Calculated properties

formula	symmetry	case	functional	remark	result
Rb4CsH5	R-3m	-	DFT-PBEsol	-	low-frequency dielectric constant 9
BaMgIn2	Fm-3m	-	DFT-PBEsol	-	B_0 35 GPa
MgTiSiO5	Cc, monoclinic	-	DFT-PBEsol	-	ΔE_f -2.9 eV/atom
Mg4TeS3	P-43m, cubic	-	vdW-DF3-opt2	-	polycrystalline transverse sound velocity 2.533 km/s; θ_D^el 289.2 K
Hf5Cr	Cmmm, orthorhombic	on the lattice of Ti5Cr	PET-OMat-S (machine-learned potential)	-	lowest Γ-point phonon frequency excluding acoustic modes (imaginary reported as negative) 65.67 cm-1
IrPd3	I4/mmm, tetragonal	-	DFT-PBEsol	-	ab-plane electron-phonon resistivity at 300 K 11.18 μΩ-cm; c-axis ρ_e-ph at 300 K 23.53 μΩ-cm; λ_e-ph 0.331; electron mean free path at 300 K 5.535 nm
GeGaSbSe	P3m1, trigonal	-	rVV10	-	second-order elastic constant C44 16.41 GPa; isotropic Poisson ratio (VRH) 0.261
BaPdSnSi2	I4mm, tetragonal	+1.5% shear strain between [001] and [110]	MACE-MPA-0 (machine-learned potential)	-	lowest Γ-point phonon frequency excluding acoustic modes (imaginary reported as negative) 80.62 cm-1
ZrS3	P21/m, monoclinic	+0.75% uniaxial strain along [100]	GFN1-xTB (tight binding)	doubtful: it relaxed to a cell whose proportions differ from the given one's by over 8%	strain energy 0.317 meV per atom; uniaxial stress (+ tensile, − compressive) 0.699 GPa
ZrVGe	I4/mmm, tetragonal	-	SevenNet-0 (machine-learned potential)	-	volume 17 Å^3/atom
Nb3IrPt2	P4/mmm, tetragonal	-	PET-OMat-S (machine-learned potential)	-	B_0 227 GPa
Mg2Cd3S3Te2	R3m, rhombohedral	-1.6% uniaxial strain along [11-20]	hybrid DFT (HSE06)	-	computed band gap 0.9 eV
LuGa4N5	I4/m, tetragonal	-	PET-OMAD-S+D3(BJ) (machine-learned potential)	without LO-TO splitting	highest-frequency Γ mode without LO–TO splitting 661 cm-1
Cd2Hg4Se3S3	P1, triclinic	-	DFT (r2SCAN)	-	lowest Γ-point phonon frequency excluding acoustic modes (imaginary reported as negative) 20.57 cm-1
Fe3Zn	Pm-3m, cubic	-	hybrid DFT (HSE06)	without LO-TO splitting	highest-frequency Γ mode without LO–TO splitting 250 cm-1
C40 NbSi2	P6222, hexagonal	-	rMS-RPBEl	-	DOS within ~0.2 eV of E_F 0.380 states/eV per atom